Computed values

Task: estimate the HSE12s result for the perovskite ZnGeO<sub>3</sub>(100) surface (space group Pnma) (10.1 Å film).
Answer: calculated smallest direct gap 3.797 eV

Task: estimate the HSE result for the Al<sub>2</sub>Ga<sub>2</sub>NP<sub>3</sub>(010) surface (space group Cm) (9.1 Å film).
Answer: calculated smallest direct gap 1.845 eV